Computed values

interstitial chlorine in amorphous indium gallium zinc oxide (In:Ga:Zn = 4:2:3), mean over sites, E_F = E_CBM, vs. ½Cl₂ by HSE06 (remark: a learned potential made the glass; not checked against measurements) → formation energy at charge -1 -0.67 eV
zinc-blende Al₀.₆₇Sc₀.₃₃N co-doped with 8.33% Be on the cation sublattice and 8.33% O on the anion sublattice, fully relaxed Al₂₈Sc₁₆Be₄N₄₄O₄ supercell, one special quasi-random structure by r2SCAN+rVV10 (remark: not checked against measurements) → cell length a 4.507 Å
gas-phase dissociative electron attachment e⁻ + GeCl2(NEtMe) → GeCl2⁻ + NEtMe by ωB97M-V//ωB97X-D3(BJ) (remark: not checked against measurements) → thermochemical threshold E_th(0 K) -0.30 eV
Si₂N₂O on Si(001), int. 2 by HISS (remark: one small model of the interface; the same calculation in HSE06 missed its lab check) → VBM difference, Si minus amorphous Si₂N₂O 2.08 eV, ΔE_C = E_C(a-Si₂N₂O) − E_C(Si) 2.40 eV
polar orthorhombic (Pca21) Hf0.5Zr0.5O2 with Y on 6.25% of the cation sites and F on 3.12% of the anion sites, stress-free, one quasi-random Hf15Zr15Y2O62F2 cell, uniform polarization reversal with oxygen crossing the cation planes, through Pbcm by PBEsol (remark: not checked against measurements) → polarization reversal barrier 145.5 meV per formula unit, ΔE between final and initial polarization states, E_final − E_initial, with dopants kept on their original sites 0.9 meV per formula unit, half of the polarisation reversal 2P_s along the c-axis 65.0 μC/cm²
gaseous SiH2ClI, name: chloroiodosilane by binary-encounter-Bethe (BEB) theory on Hartree-Fock orbitals with an ωB97M-V threshold (remark: not checked against measurements) → total electron-impact ionization cross section Q_ion(10 eV) 0.0413 Å², total electron-impact ionization cross section Q_ion(12 eV) 0.881 Å², total electron-impact ionization cross section Q_ion(15 eV) 2.61 Å², total electron-impact ionization cross section Q_ion(20 eV) 5.72 Å², total electron-impact ionization cross section Q_ion(30 eV) 9.49 Å², total electron-impact ionization cross section Q_ion(50 eV) 11.9 Å²
decomposition of adsorbed CH₃C to adsorbed CH₃ and adsorbed atomic carbon on Si-terminated CoSi₂(111) by rev-vdW-DF2 (remark: this method missed its lab check; the surface itself rearranges) → E_TS − E_IS, with the adsorbed reactant as initial state 1.99 eV
lithium adatom on a free-standing trigonal-prismatic (2H) WSe₂ monolayer by HSE06 → stable charge state at midgap Fermi level 1 e, highest thermodynamically stable charge state 1 e, minimum stable charge state 0.00 e
isolated neutral Fe–Hf atom pair, lowest-energy state found, with respect to the isolated atoms by scalar-relativistic MP2 (remark: not checked against measurements; lacks spin-orbit coupling, which matters here; less sure, as one determinant describes the pair poorly) → interaction energy at a separation of 1.1 Å 63.45 eV
first transition state in the aqueous cleavage of the Si-O bond of Si(OSiH3)2(CH3)-OSiH3 (a cluster model of a low-k organosilicate) by F⁻ with NH4⁺, 3 further explicit waters, etchant at 1 mol/L, its parts already together, associative path; at this point: Si-F forms by B3LYP-D4/C-PCM → interatomic distance r(Si-O) for the bond to the departing group 1.656 Å, magnitude of the unstable-mode frequency 110 cm^-1, length of the forming Si–F bond 2.160 Å, angle between the forming bond and the leaving-group bond 81 deg
amorphous Al₂O₃ surface with an OH density of 7.2 nm⁻², reaction [C6H6N]* + Mo(MeCp)(CO)2(NO) → [C6H6N]Mo(MeCp)(CO)(NO)* + CO (Mo(MeCp)(CO)2(NO) = dicarbonyl(methylcyclopentadienyl)(nitrosyl)molybdenum) at a full inhibitor layer of aniline (bound by aniline + OH* → C6H6N* + H2O; 4.5 per nm²), less one molecule per cell,, 1.11 nm² of surface per supercell by r2SCAN+rVV10 (remark: an unconfirmed saddle; one patch of a glass that a learned potential made; the slab has a lower form) → transition-state Mo–N distance (reacting atoms) 2.54 Å, transition-state Mo–C distance (reacting atoms) 2.36 Å
T-phase (P42/nmc) ZrO₂ (101) film with 5 layers of metal ions and vacuum on both sides, reference cell for hkl: 3.6 × 3.6 × 5.2 Å, adsorbate loading per face: 3 HCl per 45 Å² by r2SCAN+rVV10 (remark: not checked against measurements; sensitive to the arrangement of H; the k-mesh can miss a band edge) → energy from the valence band maximum to the vacuum level (average of both surfaces) 7.64 eV, electron affinity averaged over both surfaces 3.74 eV, calculated band-gap energy (counting any surface states) 3.90 eV
gas-phase reaction SeMe2 + NH3 → SeMe(NH2) + CH4 by ωB97M-V (remark: not checked against measurements; the program warned about an electronic state; the barrier from the reactants' complex may be much higher) → enthalpy of activation at 298 K (one step, relative to separated reactants) 366.7 kJ/mol, apparent Gibbs free energy barrier of the single step at 298 K and 1 bar, relative to infinitely separated reactants 407 kJ/mol, apparent Gibbs free energy barrier of the single step at 500 K and 1 bar, relative to infinitely separated reactants 435 kJ/mol, apparent Gibbs free energy barrier of the single step at 700 K and 1 bar, relative to infinitely separated reactants 461 kJ/mol, single-step activation entropy from isolated reactants at T = 298 K, p = 1 bar -135 J/(mol K)
the gas-phase dissociative ionization e⁻ + WO2F2 → WOF2 + O⁺ + 2 e⁻ by r2SCAN-D4//ωB97X-D3(BJ) (remark: not checked against measurements) → thermochemical threshold E_th(0 K) 21.13 eV
clean TiN (100) facet, reaction [CH3S]* + Ru(tmm)(CO)3 → [CH3S]Ru(tmm)(CO)2* + CO (Ru(tmm)(CO)3 = tricarbonyl(trimethylenemethane)ruthenium) at a full inhibitor layer of methanethiol (bound by MeSH → CH3S* + ½ H2; 6.2 per nm²), less one molecule per cell,, 1.78 nm² of surface per supercell by r2SCAN+rVV10 (remark: not checked against measurements) → E(adsorbed products) − E(separated reactants) 1.33 eV, ΔE, separated reactants → separated products 1.24 eV
N DB with three Ga back bonds near the Al₂O₃/(0001) GaN interface, 1.0 Å into the GaN from interface 2, the N face, (000-1), of GaN against Al2O3, total charge +1, reaction: among the atoms of N-H + H on an anion, a step that breaks N-H, O-H, Al-O, Al-O and Al-O and forms N-H, O-Al and O-H by r²SCAN (remark: one path at one site in one model; a more direct path may be much lower; more than one step, with one saddle converged; not checked against measurements) → activation energy of the reverse reaction 1.43 eV
HF on clean Si(100)-p(2×2) with buckled dimers, intact molecule, surface coverage 0.85 nm^-2 by RPA@PBEsol//r2SCAN+rVV10 (remark: not checked against measurements; at best metastable, as a reacted form is lower in r2SCAN+rVV10) → adsorption energy (negative if bound) -0.12 eV
beta-silicon nitride, C_N-C_Si, charge 0, spin 1/2, on the N site with 3 Si at a mean 1.73 Å, about Cs symmetry, nucleus: Si with 4 N at 1.72 to 1.77 Å, 4.03 Å from the atom with the most spin, mean of 2 alike by DD-PBE0 on HSE06 geometries (remark: the isotropic part lacks core polarization) → isotropic part of the ²⁹Si hyperfine tensor -3.96 MHz, anisotropic ²⁹Si hyperfine constant b (A∥ = a + 2b) -0.65 MHz
MgO (Fm-3m), N on O's site next to a vacancy of O, in its lowest form at each charge by HSE06 (remark: not checked against measurements) → change in defect formation energy at -1.5% volumetric strain under hydrostatic deformation, charge state -1, Fermi level at the VBM 108 meV, change in defect formation energy at +1.5% volumetric strain under hydrostatic deformation, charge state -1, Fermi level at the VBM -110 meV, formation energy shift for q = -1 at E_F = E_V under -2% in-plane biaxial strain on (001), energetically preferred orientation 114 meV, formation energy shift for q = -1 at E_F = E_V under +2% in-plane biaxial strain on (001), energetically preferred orientation -251 meV, strain-induced shift in formation energy for the lowest-energy defect orientation, uniaxial stress along [110], -1% strain, q = -1, E_F = E_VBM 7 meV, strain-induced shift in formation energy for the lowest-energy defect orientation, uniaxial stress along [110], +1% strain, q = -1, E_F = E_VBM -96 meV
wurtzite GaN with 58.3% Sc on the cation sublattice, zero stress, single Sc₂₈Ga₂₀N₄₈ SQS, homogeneous polarization switching via the nonpolar h-BN-like phase by HSE06 on r2SCAN+rVV10 geometries (remark: not checked against measurements) → polarization reversal barrier 36.1 meV per formula unit
a-In–Ga–Zn–O with cation ratio In:Ga:Zn = 1:3:6, Zn atom (bonded to 4 O; 3.79 Å from the defect) at interstitial H (charge -1; as a hydroxyl; nearest metals Zn at 2.3 Å, Zn at 2.4 Å, Ga at 2.4 Å, Zn at 2.7 Å and Zn at 2.9 Å) by r²SCAN (remark: such values missed their lab check; a learned potential made the glass; metals trap two of the electrons, and in HSE06 such forms are almost never as stable as charge +1) → nuclear quadrupole coupling constant C_Q of ⁶⁷Zn 23.6 MHz, quadrupolar asymmetry parameter η_Q 0.16
IGZO (P2/m), V_O-Hᵢ, Ga and Zn ordered in rows, charge +1, on the O site with 2 Ga at 1.88 to 2.15 Å and 2 Zn at 1.97 Å, atom: O with 2 Ga at 1.87 to 1.96 Å and 2 Zn at 2.05 to 2.20 Å, 2.6 Å from the defect by PBEsol ΔSCF on r2SCAN geometries (remark: such values missed their lab check) → O 1s BE shift referenced to the same crystallographic site in the pristine host 0.72 eV, O 1s core-level binding energy shift relative to the average over O sites in the perfect crystal 0.98 eV
tantalum monocarbide (Fm-3m), B bound to the C vacancy, B coordinated by 6 Ta by r²SCAN (remark: not checked against measurements) → binding energy E_b between the vacancy and the B interstitial (zero-point vibrations omitted, positive if binding is favourable) 4.57 eV, E_bind(B_i–vacancy) incl. ZPE (attraction positive) 4.57 eV
Sc-Ta co-doped Pbcn HfO₂ (3.12 cat.% Sc, 3.12 cat.% Ta), fully relaxed Hf₃₀ScTaO₆₄ supercell, one special quasi-random structure by HSE06 on r2SCAN+rVV10 geometries (remark: not checked against measurements) → calculated band-gap energy (counting any defect levels) 5.96 eV